[r2SCAN with HSE06 band edges] bixbyite dysprosium oxide, O-site B (remark: the host's gap may be too narrow; 4f levels left out): (2+/0) level relative to the valence band maximum = 4.11 eV, (2+/0) level's depth below the conduction band minimum = 1.34 eV
[DD-RSH-CAM] rhombohedral bismuth telluride, Te-site Ge, on the 6c site with 3 Bi + 2 Te neighbours at a mean 3.36 Å (remark: spin-orbit coupling matters here, and is left out; may be too deep; a charge may not be stable; a less sure level; this method missed its lab check): (4+/1−) level relative to the valence band maximum = 0.19 eV, (4+/1−) level's depth below the conduction band minimum = 0.51 eV
[r2SCAN] HfZrO4 [Pc], C on O's site next to Ga on Hf's site, an ordered alloy, in its lowest form at each charge (remark: its two charges lie on unlike sites or axes; not checked against measurements): (3+/1+) level relative to the valence band maximum = 2.14 eV, pressure coefficient of ε(+3/+1) − EV = -14 meV/GPa, pressure coefficient of EC − ε(+3/+1) = 27 meV/GPa
[HISS] Si (silicon), Al–Zn defect pair (Al_Si–Zn_Si), net spin 1 μB at charge 0 and 0 μB at charge -1 (remark: this method missed its lab check): (0/1−) level relative to the valence band maximum = 0.29 eV, (0/1−) level's depth below the conduction band minimum = 1.13 eV
[r2SCAN] rutile germanium dioxide, Ge-site Ir, in its lowest form at each charge (remark: not checked against measurements): (0/1−) level relative to the valence band maximum = 2.12 eV, pressure coefficient of ε(0/-1) − EV = 13 meV/GPa, pressure coefficient of EC − ε(0/-1) = 38 meV/GPa
[HISS] monoclinic HfO2 [P21/c], W on Hf's site next to a vacancy of O, on the O site with 3 Hf neighbours at a mean 2.08 Å, net spin 2 μB at charge 0 and 3 μB at charge -1, in a metastable form at charge 0 (remark: this method missed its lab check): (0/1−) level relative to the valence band maximum = 4.97 eV, (0/1−) level's depth below the conduction band minimum = 1.61 eV
[DD-r2SCAN] 4H-silicon carbide, vacancy–H defect pair (Vac_Si–H_i), on the hexagonal site of Si, net spin 2 μB at charge -1 and 1 μB at charge -2, in a metastable form at charge -2 (remark: the spin is unsure): (1−/2−) level relative to the valence band maximum = 2.45 eV, (1−/2−) level's depth below the conduction band minimum = 1.05 eV
[dielectric-dependent range-separated hybrid r2SCAN] palladium ad-atom on a free-standing GaS sheet one layer thick (remark: the same atoms are lower as another defect; such values missed their lab check): (0/1−) level relative to the valence band maximum = 3.37 eV, (0/1−) level's depth below the conduction band minimum = 0.93 eV, position of the 0/-1 defect transition level relative to E_vac = -3.97 eV
[r2SCAN] monoclinic ZrO2 [P21/c], Cl on O's site next to Ta on Zr's site, in its lowest form at each charge (remark: one charge would lose its carrier to a band; not checked against measurements): (0/2−) level relative to the valence band maximum = 4.27 eV, pressure coefficient of ε(0/-2) − EV = 25 meV/GPa, pressure coefficient of EC − ε(0/-2) = -25 meV/GPa
[HSE06] beta-Ga2O3 [C2/m], Se on O's site, on the O site with 4 Ga neighbours at a mean 2.01 Å, net spin 0 μB at charge +4 and 1 μB at charge +3, in a metastable form at charge +3 (remark: it has rearranged away from the named sites; one charge is never the lowest (negative U); an unsure charge correction): (4+/3+) level relative to the valence band maximum = 2.29 eV, (4+/3+) level's depth below the conduction band minimum = 1.91 eV
[r2SCAN with HSE06 band edges] cubic strontium titanate, Ti-site Gd (remark: the host's gap is unsure; the carriers probably lie mostly on the host's atoms; this method missed its lab check; 4f levels left out): (1+/1−) level relative to the valence band maximum = 0.57 eV, (1+/1−) level's depth below the conduction band minimum = 2.76 eV
[DD-RSH-CAM] AlGaSb2 [P-4m2], Ga-site Ba, an ordered alloy (remark: spin-orbit coupling matters here, and is left out; may be too deep; this method missed its lab check): (0/1−) level relative to the valence band maximum = 0.37 eV, (0/1−) level's depth below the conduction band minimum = 0.79 eV